Relaxed structures from a DFT study of Sb on As's site at the Ga core of the Lomer edge dislocation in GaAs (F-43m)

They can include metastable forms and reference structures, such as a clean host or a free molecule. Learned potentials proposed many of the starting structures, and made any amorphous part.

The defect in the dipole's cell (As279Ga280Sb), relaxed in r2SCAN:
560
Lattice="19.9079 -20.1493 -2.0116 19.9108 20.1493 1.9971 0 0 16.0337" pbc="T T T"
Ga 19.951 -18.005 -0.007
As 22.042 -16.564 -0.008
As 18.074 -16.515 -0.007
Ga 20.443 -12.251 -0.007
Ga 24.431 -12.28 -0.01
Ga 16.556 -12.156 0
Ga 12.631 -11.982 -0.003
As 26.511 -10.881 -0.01
As 18.535 -10.757 -0.005
As 22.454 -10.81 -0.009
As 10.615 -10.675 -0.005
As 14.65 -10.698 0.007
Ga 8.626 -6.677 -0.003
Ga 12.605 -6.677 -0.005
Ga 16.499 -6.565 -0.006
Ga 20.369 -6.476 -0.008
Ga 24.379 -6.468 -0.01
Ga 28.469 -6.377 -0.011
Ga 32.582 -6.378 -0.012
As 10.615 -5.372 0.035
As 6.725 -5.222 -0.001
As 14.506 -5.223 -0.003
As 18.356 -5.038 -0.007
As 22.319 -5.027 -0.008
As 26.357 -4.974 -0.01
As 34.694 -4.975 -0.012
As 30.526 -4.854 -0.011
Ga 9.396 -1.203 0.015
Ga 11.836 -1.204 0.015
Ga 5.551 -0.82 -0.002
Ga 15.68 -0.819 -0.007
Ga 1.541 -0.742 0
Ga 19.691 -0.742 -0.007
Ga 23.728 -0.699 -0.009
Ga 37.324 -0.699 -0.013
Ga 27.82 -0.621 -0.01
Ga 33.234 -0.621 -0.012
As 19.556 -19.407 1.997
Ga 18.296 -15.103 1.999
Ga 22.258 -15.14 1.996
As 20.328 -13.674 1.997
As 24.342 -13.73 1.995
As 16.48 -13.53 2.003
Ga 18.531 -9.362 1.998
Ga 22.454 -9.365 1.996
Ga 26.5 -9.392 1.994
Ga 30.525 -9.4 1.993
Ga 10.616 -9.333 2
Ga 14.631 -9.338 2
As 8.603 -8.022 2.001
As 12.628 -8.022 1.999
As 16.578 -7.934 1.999
As 20.47 -7.899 1.997
As 24.464 -7.928 1.995
As 28.511 -7.874 1.994
Ga 10.616 -4.028 2.018
Ga 6.848 -3.858 2.002
Ga 14.384 -3.858 2
Ga 18.159 -3.624 1.997
Ga 22.13 -3.596 1.996
Ga 26.221 -3.519 1.994
Ga 34.832 -3.52 1.992
Ga 30.527 -3.361 1.993
As 8.794 -2.506 2.003
As 12.437 -2.507 2.003
As 5.121 -2.211 2.003
As 16.11 -2.211 1.998
As 20.047 -2.148 1.997
As 24.058 -2.118 1.995
As 36.993 -2.118 1.991
As 28.224 -2.023 1.994
As 32.829 -2.024 1.992
Ga 8.178 1.927 2.007
Ga 13.054 1.927 2.004
Ga 4.053 2.101 2.004
Ga 17.179 2.102 1.998
Ga 21.19 2.144 1.996
Ga 25.128 2.204 1.996
Ga 35.923 2.204 1.991
Ga 28.79 2.684 1.994
Ga 32.257 2.677 1.993
As 10.616 3.115 2.002
As 6.234 3.478 2.005
As 14.997 3.478 2.002
As 19.098 3.585 1.998
As 23.066 3.634 1.997
As 26.767 3.933 1.995
As 34.28 3.929 1.992
As 30.526 4.276 1.993
Ga 8.6 7.722 2.001
Ga 12.633 7.721 1.999
Ga 16.71 7.869 1.998
Ga 20.699 7.898 1.998
Ga 24.584 7.994 2.001
Ga 28.51 8.167 1.996
As 10.617 9.246 2
As 14.63 9.267 1.999
As 18.687 9.338 1.998
As 22.606 9.393 1.997
As 26.491 9.45 2.008
Ga 24.643 13.584 1.995
Ga 16.765 13.68 1.999
Ga 20.773 13.673 1.997
As 18.823 15.122 1.998
As 22.786 15.111 1.997
Ga 19.953 -18.008 4.001
As 22.043 -16.565 4
As 18.076 -16.519 4.001
Ga 20.44 -12.25 4.001
Ga 24.43 -12.28 4
Ga 16.548 -12.148 4.003
Ga 12.631 -11.981 4.004
As 26.51 -10.881 3.999
As 18.532 -10.756 4.002
As 22.452 -10.81 4
As 10.615 -10.675 4.004
As 14.641 -10.685 4.003
Ga 8.63 -6.679 4.005
Ga 12.601 -6.679 4.003
Ga 16.496 -6.563 4.003
Ga 20.367 -6.475 4.001
Ga 24.378 -6.467 3.999
Ga 28.468 -6.377 3.998
Ga 32.583 -6.377 3.997
As 10.615 -5.371 4.003
As 6.729 -5.222 4.005
As 14.502 -5.222 4.003
As 18.354 -5.037 4.001
As 22.317 -5.027 4
As 26.357 -4.974 3.998
As 34.694 -4.975 3.996
As 30.526 -4.854 3.997
Ga 9.398 -1.227 4.004
Ga 11.834 -1.228 4.003
Ga 5.554 -0.817 4.007
Ga 15.677 -0.817 4.002
Ga 1.542 -0.743 4.008
Ga 19.69 -0.743 4.001
Ga 23.727 -0.699 3.999
Ga 37.325 -0.7 3.995
Ga 27.819 -0.622 3.998
Ga 33.235 -0.622 3.996
As 7.748 0.539 4.006
As 13.482 0.539 4.002
As 3.676 0.697 4.008
As 17.555 0.697 4.001
As 21.584 0.743 4
As 25.622 0.816 4
As 35.43 0.816 3.994
As 29.278 1.345 3.997
As 31.765 1.338 3.996
Ga 10.616 4.641 4.004
Ga 6.398 4.922 4.006
Ga 14.835 4.921 4.003
Ga 18.883 5.009 4.002
Ga 22.845 5.046 4.003
Ga 26.677 5.304 4
Ga 34.372 5.301 3.997
Ga 30.526 5.574 3.998
As 8.58 6.219 4.005
As 12.652 6.219 4.004
As 16.798 6.419 4.003
As 20.812 6.475 4.002
As 24.658 6.621 4.004
As 28.516 6.833 4
As 32.536 6.833 3.998
Ga 14.642 10.757 4.004
Ga 18.688 10.783 4.003
Ga 22.61 10.788 4
Ga 26.511 10.81 4.001
As 16.678 12.221 4.003
As 24.563 12.216 4
As 12.63 12.275 4.004
As 20.671 12.25 4.001
Ga 22.984 16.525 4.001
Ga 19.013 16.553 4.002
As 21.095 18.001 4.001
As 19.555 -19.406 6.006
Ga 18.296 -15.103 6.003
Ga 22.259 -15.141 6.004
As 20.329 -13.674 6.004
As 24.346 -13.735 6.004
As 16.481 -13.53 6.003
Ga 18.531 -9.362 6.006
Ga 22.454 -9.365 6.004
Ga 26.5 -9.392 6.003
Ga 30.525 -9.4 6.002
Ga 10.615 -9.332 6.009
Ga 14.63 -9.338 6.005
As 8.603 -8.021 6.01
As 12.627 -8.021 6.008
As 16.578 -7.934 6.007
As 20.47 -7.899 6.005
As 24.464 -7.927 6.003
As 28.511 -7.874 6.002
Ga 10.616 -4.027 5.986
Ga 6.847 -3.858 6.008
Ga 14.385 -3.858 6.006
Ga 18.159 -3.624 6.006
Ga 22.13 -3.596 6.004
Ga 26.221 -3.519 6.003
Ga 34.832 -3.52 6.001
Ga 30.527 -3.36 6.002
As 8.794 -2.506 6.004
As 12.438 -2.507 6.005
As 5.121 -2.211 6.011
As 16.11 -2.211 6.005
As 20.048 -2.148 6.005
As 24.058 -2.118 6.004
As 36.993 -2.118 5.999
As 28.224 -2.023 6.003
As 32.829 -2.024 6.001
Ga 8.178 1.927 6.005
Ga 13.054 1.927 6.001
Ga 4.054 2.101 6.012
Ga 17.179 2.101 6.005
Ga 21.188 2.141 6.005
Ga 25.127 2.202 6.004
Ga 35.924 2.203 5.999
Ga 28.79 2.681 6.002
Ga 32.258 2.675 6.001
As 10.616 3.115 6.006
As 6.235 3.478 6.007
As 14.997 3.478 6.003
As 19.097 3.585 6.006
As 23.064 3.63 6.005
As 26.767 3.93 6.003
As 34.28 3.927 6
As 30.526 4.273 6.002
Ga 8.6 7.722 6.01
Ga 12.634 7.722 6.009
Ga 16.711 7.869 6.008
Ga 20.701 7.899 6.006
Ga 24.592 8.003 6.004
Ga 28.511 8.168 6.003
As 10.617 9.246 6.009
As 14.631 9.268 6.008
As 18.689 9.338 6.007
As 22.609 9.395 6.004
As 26.5 9.464 6.004
Ga 24.646 13.587 6.004
Ga 16.766 13.681 6.008
Ga 20.775 13.674 6.006
As 18.825 15.122 6.006
As 22.788 15.112 6.005
Ga 19.951 -18.006 8.01
As 22.044 -16.565 8.009
As 18.074 -16.515 8.009
Ga 20.443 -12.251 8.009
Ga 24.432 -12.282 8.008
Ga 16.556 -12.156 8.005
Ga 12.631 -11.982 8.01
As 26.511 -10.882 8.007
As 18.535 -10.757 8.009
As 22.455 -10.812 8.007
As 10.615 -10.676 8.013
As 14.649 -10.698 7.998
Ga 8.626 -6.677 8.015
Ga 12.605 -6.676 8.012
Ga 16.5 -6.565 8.012
Ga 20.369 -6.476 8.009
Ga 24.379 -6.468 8.007
Ga 28.469 -6.377 8.006
Ga 32.582 -6.378 8.005
As 10.615 -5.37 7.971
As 6.725 -5.222 8.011
As 14.506 -5.222 8.009
As 18.356 -5.037 8.01
As 22.319 -5.027 8.009
As 26.357 -4.974 8.007
As 34.694 -4.975 8.005
As 30.526 -4.854 8.006
Ga 9.396 -1.204 7.992
Ga 11.836 -1.203 7.992
Ga 5.552 -0.82 8.015
Ga 15.68 -0.819 8.01
Ga 1.541 -0.743 8.017
Ga 19.691 -0.743 8.01
Ga 23.727 -0.699 8.008
Ga 37.324 -0.699 8.004
Ga 27.82 -0.621 8.007
Ga 33.234 -0.622 8.005
As 7.74 0.55 8.005
As 13.491 0.551 8.001
As 3.676 0.697 8.016
As 17.556 0.697 8.009
As 21.585 0.743 8.009
As 25.622 0.816 8.009
As 35.43 0.816 8.003
As 29.278 1.346 8.007
As 31.765 1.338 8.006
Ga 10.616 4.637 8.012
Ga 6.402 4.914 8.015
Ga 14.831 4.914 8.011
Ga 18.882 5.008 8.01
Ga 22.845 5.046 8.007
Ga 26.677 5.304 8.006
Ga 34.373 5.301 8.004
Ga 30.526 5.574 8.005
As 8.581 6.217 8.013
As 12.651 6.216 8.012
As 16.795 6.414 8.011
As 20.811 6.475 8.009
As 24.658 6.621 8.004
As 28.516 6.832 8.006
As 32.536 6.832 8.004
Ga 14.642 10.757 8.012
Ga 18.688 10.783 8.011
Ga 22.611 10.789 8.008
Ga 26.511 10.811 8.006
As 16.678 12.221 8.012
As 24.563 12.216 8.007
As 12.63 12.275 8.013
As 20.671 12.25 8.01
Ga 22.983 16.525 8.009
Ga 19.013 16.553 8.011
As 21.094 18.001 8.009
Ga 10.617 -3.955 9.896
As 19.555 -19.406 10.014
Ga 18.294 -15.1 10.014
Ga 22.259 -15.141 10.013
As 20.329 -13.674 10.013
As 24.346 -13.735 10.012
As 16.479 -13.525 10.015
Ga 14.648 -9.359 10
Ga 18.536 -9.363 10.013
Ga 22.458 -9.367 10.012
Ga 26.502 -9.393 10.011
Ga 30.525 -9.401 10.01
Ga 10.616 -9.333 10.02
As 8.583 -8.049 10
As 12.648 -8.048 9.998
As 16.583 -7.936 10.015
As 20.475 -7.901 10.013
As 24.466 -7.928 10.011
As 28.512 -7.874 10.01
Ga 6.849 -3.861 10.013
Ga 14.383 -3.861 10.012
Ga 18.163 -3.625 10.014
Ga 22.132 -3.596 10.013
Ga 26.223 -3.518 10.011
Ga 34.83 -3.52 10.009
Ga 30.527 -3.36 10.01
As 8.774 -2.473 9.993
As 12.459 -2.472 9.992
As 5.12 -2.215 10.02
As 16.112 -2.214 10.015
As 20.05 -2.148 10.013
As 24.06 -2.117 10.012
As 36.991 -2.118 10.008
As 28.225 -2.022 10.011
As 32.829 -2.024 10.009
Ga 8.183 1.913 10.019
Ga 13.049 1.914 10.015
Ga 4.054 2.099 10.021
Ga 17.178 2.099 10.014
Ga 21.189 2.143 10.013
Ga 25.128 2.204 10.013
Ga 35.924 2.204 10.007
Ga 28.79 2.684 10.011
Ga 32.257 2.677 10.01
As 10.616 3.11 10.016
As 6.239 3.471 10.019
As 14.993 3.471 10.016
As 19.096 3.584 10.014
As 23.065 3.634 10.013
As 26.767 3.933 10.011
As 34.28 3.929 10.009
As 30.526 4.277 10.011
Ga 8.6 7.72 10.018
Ga 12.633 7.72 10.017
Ga 16.709 7.867 10.015
Ga 20.698 7.898 10.013
Ga 24.584 7.995 10.006
Ga 28.511 8.167 10.009
As 10.617 9.245 10.017
As 14.629 9.267 10.016
As 18.686 9.337 10.015
As 22.606 9.393 10.012
As 26.491 9.451 9.999
Ga 24.642 13.584 10.013
Ga 16.765 13.681 10.016
Ga 20.773 13.674 10.015
As 18.823 15.122 10.015
As 22.786 15.111 10.013
Ga 19.951 -18.005 12.018
As 22.044 -16.565 12.017
As 18.074 -16.515 12.018
Ga 20.442 -12.251 12.017
Ga 24.432 -12.282 12.016
Ga 16.55 -12.149 12.019
Ga 12.634 -11.979 12.021
As 26.512 -10.882 12.015
As 18.534 -10.756 12.019
As 22.454 -10.811 12.016
As 10.615 -10.677 12.021
As 14.645 -10.684 12.02
Ga 8.516 -6.754 12.023
Ga 12.712 -6.751 12.021
Ga 16.528 -6.562 12.02
Ga 20.383 -6.478 12.017
Ga 24.384 -6.468 12.015
Ga 28.47 -6.377 12.015
Ga 32.581 -6.377 12.014
Sb 10.613 -5.357 12.017
As 6.688 -5.219 12.022
As 14.541 -5.219 12.02
As 18.379 -5.036 12.018
As 22.328 -5.027 12.017
As 26.361 -4.974 12.015
As 34.69 -4.975 12.013
As 30.526 -4.853 12.014
Ga 9.399 -1.244 12.023
Ga 11.832 -1.244 12.023
Ga 5.554 -0.821 12.024
Ga 15.677 -0.821 12.019
Ga 1.541 -0.743 12.025
Ga 19.691 -0.743 12.018
Ga 23.728 -0.699 12.017
Ga 37.324 -0.699 12.012
Ga 27.82 -0.621 12.015
Ga 33.234 -0.622 12.013
As 7.753 0.529 12.023
As 13.477 0.53 12.02
As 3.677 0.695 12.025
As 17.553 0.695 12.018
As 21.585 0.744 12.018
As 25.622 0.817 12.017
As 35.43 0.817 12.012
As 29.278 1.347 12.015
As 31.766 1.34 12.014
Ga 10.616 4.636 12.021
Ga 6.402 4.913 12.023
Ga 14.831 4.913 12.02
Ga 18.882 5.008 12.018
Ga 22.847 5.049 12.018
Ga 26.677 5.306 12.015
Ga 34.373 5.303 12.013
Ga 30.526 5.577 12.015
As 8.581 6.216 12.022
As 12.651 6.215 12.021
As 16.794 6.414 12.019
As 20.811 6.475 12.018
As 24.66 6.626 12.016
As 28.515 6.835 12.015
As 32.537 6.835 12.013
Ga 14.64 10.756 12.02
Ga 18.684 10.782 12.019
Ga 22.606 10.788 12.016
Ga 26.494 10.79 12
As 16.675 12.22 12.02
As 20.666 12.249 12.018
As 24.558 12.214 12.016
As 12.63 12.275 12.021
Ga 22.979 16.524 12.018
Ga 19.011 16.553 12.019
As 21.092 18.002 12.018
As 19.554 -19.405 14.023
Ga 18.294 -15.1 14.022
Ga 22.258 -15.141 14.021
As 20.329 -13.673 14.022
As 24.345 -13.734 14.02
As 16.479 -13.525 14.024
Ga 14.647 -9.359 14.04
Ga 18.535 -9.363 14.024
Ga 22.457 -9.366 14.02
Ga 26.502 -9.392 14.019
Ga 30.525 -9.4 14.018
Ga 10.616 -9.333 14.022
As 8.583 -8.05 14.046
As 12.648 -8.048 14.044
As 16.583 -7.936 14.024
As 20.475 -7.9 14.022
As 24.466 -7.928 14.02
As 28.512 -7.874 14.019
Ga 6.85 -3.861 14.031
Ga 14.382 -3.862 14.029
Ga 18.163 -3.625 14.022
Ga 22.132 -3.596 14.021
Ga 26.223 -3.518 14.019
Ga 34.83 -3.52 14.018
Ga 30.527 -3.36 14.019
As 5.12 -2.215 14.028
As 16.111 -2.215 14.023
As 20.05 -2.148 14.023
As 24.06 -2.117 14.021
As 36.991 -2.117 14.016
As 28.225 -2.022 14.02
As 32.829 -2.024 14.018
Ga 8.182 1.914 14.027
Ga 13.049 1.914 14.023
Ga 4.054 2.099 14.029
Ga 17.178 2.099 14.022
Ga 21.189 2.144 14.022
Ga 25.128 2.205 14.021
Ga 35.924 2.205 14.016
Ga 28.79 2.684 14.019
Ga 32.258 2.678 14.018
As 10.616 3.111 14.026
As 6.239 3.471 14.027
As 14.992 3.47 14.023
As 19.096 3.585 14.023
As 23.066 3.634 14.022
As 26.767 3.933 14.02
As 34.28 3.93 14.017
As 30.526 4.277 14.019
Ga 8.6 7.72 14.026
Ga 12.633 7.72 14.025
Ga 16.709 7.867 14.023
Ga 20.7 7.899 14.022
Ga 24.59 8.002 14.021
Ga 28.508 8.17 14.02
As 10.617 9.245 14.026
As 14.629 9.267 14.024
As 18.687 9.337 14.023
As 22.607 9.395 14.021
As 26.496 9.465 14.02
Ga 24.613 13.587 14.021
Ga 16.759 13.68 14.024
Ga 20.758 13.671 14.023
As 18.813 15.123 14.023
As 22.762 15.113 14.022
Ga 10.616 -3.963 14.139
As 8.776 -2.476 14.051
As 12.455 -2.477 14.051
As 7.739 0.55 16.04
As 13.492 0.551 16.037
As 3.676 0.697 16.034
As 17.555 0.697 16.027
As 21.586 0.744 16.026
As 25.622 0.817 16.026
As 35.429 0.817 16.02
As 29.278 1.347 16.023
As 31.766 1.34 16.022
Ga 10.616 4.637 16.03
Ga 6.402 4.914 16.031
Ga 14.831 4.914 16.028
Ga 18.882 5.008 16.027
Ga 22.847 5.049 16.026
Ga 26.677 5.306 16.024
Ga 34.373 5.302 16.022
Ga 30.526 5.577 16.023
As 8.581 6.217 16.03
As 12.651 6.216 16.029
As 16.795 6.415 16.028
As 20.811 6.476 16.027
As 24.659 6.626 16.025
As 28.515 6.835 16.024
As 32.537 6.835 16.022
Ga 14.64 10.756 16.029
Ga 18.684 10.782 16.028
Ga 22.606 10.787 16.026
Ga 26.494 10.79 16.04
As 16.675 12.22 16.028
As 20.666 12.249 16.027
As 24.558 12.214 16.025
As 12.63 12.275 16.029
Ga 22.979 16.524 16.026
Ga 19.01 16.553 16.027
As 21.092 18.002 16.027
